DFT results

crystal  system  functional  remark  result
surface dissociation Al(CH$_2$CHCH$_2$)(N(CH$_3$)$_2$)* → Al(CH$_2$CHCH$_2$)* + N(CH$_3$)$_2$* on IrAl(110) with Al/Ir termination  -  optB88-vdW//rev-vdW-DF2  this method puts whole depositions too far uphill  reaction energy at infinite separation of the adsorbed species 0.76 eV
the reaction Ta(CH3)2Cl* → Ta(CH3)Cl* + CH3* on Al-terminated Al3Ta(110)  -  RPBE//rev-vdW-DF2  this method puts whole depositions too far uphill  reaction energy at infinite separation of the adsorbed species -0.20 eV
AlHF$_2$* → AlHF* + F* on Al/Ni-terminated NiAl(110)  -  r2SCAN+rVV10//rev-vdW-DF2  this method puts whole depositions too far uphill  reaction energy at infinite separation of the adsorbed species 1.00 eV
organosilicate glass (SiCOH) with one methyl group to each Si (modelled as Si22C22O33H66)  reaction Si-O + HF → Si-F + H-O of one molecule with one Si-O bond, at one 1.63 Å bond picked for a low product, with the attacked Si bonded to 3 O and 1 C, and the leaving O to 2 Si at an angle of 135° to the bond  PBE0-D3(BJ) on r2SCAN+rVV10 geometries  the same calculation in r2SCAN+rVV10 missed its lab check on reaction energies; the glass is a bond-switching model  net reaction energy E$_{rxn}$ (reference: molecule in vacuum and empty glass matrix, negative values favorable) -0.71 eV
elementary step CH$_3$C(C)CH* → CH$_3$CCH* + C* on CoAl(110) with mixed Al/Co termination  -  rev-vdW-DF2  not checked against measurements  reaction energy at infinite separation of the adsorbed species -0.51 eV
otherwise clean Ge0.875Sn0.125(001)-2×1, strained to the lattice of Ge (−1.9%)  reaction H* + H* → H2(g) (recombinative desorption) at the two atoms of one dimer (Ge-H and Ge-H), 2.56 nm² cell  r2SCAN+rVV10  not checked against measurements; one random arrangement of the alloy; other bonds change too; the surface rearranged as it relaxed  energy of reaction to the separated products 1.20 eV; ΔE$_{rxn}$ (adsorbed products, before desorption) 1.14 eV; product desorption energy 0.06 eV
decomposition of adsorbed SiN to N and Si adatoms over nickel/silicon-terminated NiSi(111)  -  RPBE//rev-vdW-DF2  not checked against measurements  reaction energy at infinite separation of the adsorbed species -0.43 eV
OSG network (SiCOH) of composition Si$_{27}$C$_{18}$O$_{45}$H$_{54}$ with 1.5 silicon atoms per CH3 group  reaction Si-CH3 + HF → Si-F + CH4 of one molecule with one Si-CH3 bond, attack at the Si of one SiO3C1 unit, 1.84 Å bond picked for low final-state energy, leaving C attached to 3 H and 1 Si at 107°, 112° and 113° to this bond  PBE0-D3(BJ) on r2SCAN+rVV10 geometries  the same calculation in r2SCAN+rVV10 missed its lab check on reaction energies; the glass is a bond-switching model  reaction energy (relative to the gas-phase molecule and pristine glass, by-product in the gas phase, negative if exothermic) -1.57 eV
amorphous SiO$_2$ surface bearing 4.1 OH groups per nm²  reaction benzaldehyde → C7H6O* (in which the surface's O-Si bond parts), slab cell with a surface area of 1.45 nm²  r2SCAN+rVV10  not checked against measurements; one patch of a glass that a learned potential made; the slab has a lower form  ΔE, separated reactants → adsorbed products -1.39 eV
bare TiN(100)  reaction Mo(MeCp)(CO)2(NO) → Mo(MeCp)(CO)2(NO)* (between the inhibitors; Mo(MeCp)(CO)2(NO) = dicarbonyl(methylcyclopentadienyl)(nitrosyl)molybdenum) at a full inhibitor layer of acetylacetone (enol) (bound by Hacac → C5H7O2* + ½ H2; 3.4 per nm²), less one molecule per cell,, 1.78 nm² cell  r2SCAN+rVV10  not checked against measurements  ΔE, separated reactants → adsorbed products -2.00 eV
clean Al$_{0.5}$Ga$_{0.5}$As (110)  reaction Ga(CH3)3(g) → Ga(CH3)2* + CH3* (dissociative adsorption; Ga(CH3)2 goes to the As atom and CH3 to the Ga atom) at two bonded surface atoms (bare Ga and bare As), lateral cell area of 1.36 nm²  HSE06-D3(BJ)//r2SCAN+rVV10  not checked against measurements; one random arrangement of the alloy  E$_{rxn}$ (product vs. separated reactants) -1.63 eV
AlN(10$\bar{1}$0) with adsorbed NH$_2$ (one per top Al) and H (one per top N)  reaction N-H* + N-AlCl2* → (N)2AlCl* + HCl (later ligand exchange; following N-H* + AlCl3 → N-AlCl2* + HCl; the grafted Al is bonded to one N and two NH2 of the surface), lateral cell area of 0.93 nm²  ωB97M-V//r2SCAN+rVV10  not checked against measurements; may be largely strain; other bonds change too  energy of reaction to the separated products 3.19 eV; ΔE$_{rxn}$ (adsorbed products, before desorption) 1.66 eV; product desorption energy 1.53 eV